First-principles data

Within finite-field PBEsol, those unreacted O-H bonds that were held in place (2 per cell) around the step O-H* + Hf(NMe2)4 → O-Hf(NMe2)3* + HNMe2 on Si₀.₅Ge₀.₅(100) dimer row with OH on Si and H on Ge in every dimer, alternating side to side (cell area 1.2 nm²) (remark: not checked against measurements; one random arrangement of the alloy; the product may have lower forms; each bond is taken as a local mode) is found to have a post-reaction IR intensity summed over their stretching modes, with the field perpendicular to the surface of 12 km/mol.
Those unreacted O-H bonds that were held in place (5 per cell) around the step O-H* + SiMe3(NMe2) → O-SiMe3* + HNMe2 on hydroxylated bixbyite Y₂O₃(111) slab carrying 3.1 bridge-bonded OH per nm² (cell area 1.9 nm²) was studied in finite-field PBEsol (remark: not checked against measurements; the product may have lower forms; each bond is taken as a local mode), where its post-reaction IR intensity summed over their stretching modes, with the field perpendicular to the surface equals 51 km/mol.
Within finite-field PBEsol, those unreacted Si-H bonds that were held in place (8 per cell) around the step SiH3Cl(g) → SiH3* + Cl* (at two bonded surface atoms (bare Si and bare Si)) on H/Si(110) (H-capped everywhere but the reacting site) (cell area 1.3 nm²) (remark: not checked against measurements; the product may have lower forms; each bond is taken as a local mode) is found to have a post-reaction IR intensity summed over their stretching modes, with the field perpendicular to the surface of 42 km/mol.
Those unreacted O-H bonds that were held in place (7 per cell) around the step O-H* + SiMe3(NMe2) → O-SiMe3* + HNMe2 on OH/NH-terminated β-Si₃N₄(0001) (6.0 OH nm⁻², 6.0 NH nm⁻²) (cell area 1.5 nm²) was studied in finite-field PBEsol (remark: not checked against measurements; each bond is taken as a local mode), where its ΣI_IR of their stretches (before the step, E ∥ surface normal) equals 121 km/mol.
Within finite-field PBEsol, those unreacted O-H bonds that were held in place (4 per cell) around the step O-HfCl3* + H2O → O-HfCl2(OH)* + HCl (earlier: HfCl4 binds at O-H and loses Cl as HCl) on amorphous HfO2 with 6.7 OH per nm² (1.2 nm² cell) (remark: not checked against measurements; one small patch, and a learned potential made the glass; the product may have lower forms; each bond is taken as a local mode) is found to have a post-reaction IR intensity summed over their stretching modes, with the field perpendicular to the surface of 203 km/mol.
Within finite-field PBEsol, those unreacted O-H bonds that were held in place (1 per cell) around the step O-H* + O-HfBr3* → (O)2HfBr2* + HBr (earlier: HfBr4 binds at O-H and loses Br as HBr) on amorphous SiO2 with 4.1 OH per nm² (1.5 nm² cell) (remark: not checked against measurements; one small patch, and a learned potential made the glass; each bond is taken as a local mode) is found to have a ΣI_IR of their stretches (before the step, E ∥ surface normal) of 0.0 km/mol.
Those unreacted S-H bonds that were held in place (2 per cell) around the step S-H* + SiMe3(NMe2) → S-SiMe3* + HNMe2 on SH/H-terminated Ge(100)-(2×1) (one of each per dimer, all SH on the same side of the dimer row) (cell area 1.3 nm²) was studied in finite-field PBEsol (remark: not checked against measurements; the product may have lower forms; each bond is taken as a local mode), where its post-reaction IR intensity summed over their stretching modes, with the field perpendicular to the surface equals 0.0 km/mol.
Within finite-field PBEsol, those unreacted O-H bonds that were held in place (3 per cell) around the step O-H* + SiMe3(NMe2) → O-SiMe3* + HNMe2 on TiN(111) surface with a complete O layer in place of the next N layer and H on a third of the O atoms (cell area 0.9 nm²) (remark: not checked against measurements; an idealized termination; the product may have lower forms; each bond is taken as a local mode) is found to have a post-reaction IR intensity summed over their stretching modes, with the field perpendicular to the surface of 79 km/mol.